Simulation summary

## La2O2S in P63/mmc, at 300 K
r²SCAN results
κL: 10 W/(m·K)
lattice thermal conductivity without isotope scattering: 10 W/(m·K)
phonon thermal conductivity for a grain size of 100 nm: 5.8 W/(m·K)
phonon thermal diffusivity Dph: 5.5 mm²/s
CV: 1.83 MJ/(m³ K)
heat-capacity-weighted anharmonic linewidth-to-frequency ratio in percent: 1.6
expt.: La2O2S (hexagonal, P-3m1): thermal conductivity 0.05 W/(cm K) (single crystal)

## pyrochlore La2Zr2O7
r²SCAN results
square root of the per-axis mean-square displacement (MSD) of La at 298 K: 0.081 Å
square root of the per-axis mean-square displacement (MSD) of Zr at 298 K: 0.061 Å
square root of the per-axis mean-square displacement (MSD) of O at 298 K: 0.082 Å